Computed values

W3Ge2Si4 (C2/m)
functional: PBEsol
formation energy: -0.29 eV per atom

TiPI (#156)
functional: PBE+D3(BJ)
formation energy: -0.72 eV per atom

hexagonal LaCl3
functional: PET-OMAD-S (machine-learned potential)
formation energy: -2.01 eV per atom
expt.: formation enthalpy -1071.1 kJ/mol (298.15 K)

TaNb3Cr8 (#156)
functional: optB88-vdW
remark: doubtful: it includes the strain energy of another functional's geometry
formation energy: -0.02 eV per atom

NbPO5 (P4/nmm)
functional: SevenNet-l3i5+D3(BJ) (machine-learned potential)
formation energy: -2.42 eV per atom

Sr2CaAsBr3 (#123)
functional: PBEsol
formation energy: -1.91 eV per atom

GaAlO3 (#161)
functional: PBEsol
formation energy: -2.55 eV per atom

NaCl-type CaTe
functional: PET-OMat-S (machine-learned potential)
formation energy: -1.65 eV per atom
expt.: formation enthalpy -263.6 kJ/mol (B1, 298.15 K)

Li5Mg (#189)
functional: PBEsol
formation energy: -0.02 eV per atom

Ta3NbN4O4 (#8)
functional: PBEsol
formation energy: -1.92 eV per atom

In8Te2Se3S3 (#156)
functional: LDA
formation energy: -0.48 eV per atom

dolomite (CaMgC2O6)
functional: revTPSS
remark: doubtful: it includes the strain energy of another functional's geometry
formation energy: -2.17 eV per atom
expt.: formation enthalpy -2326.3 kJ/mol (dolomite, 298 K)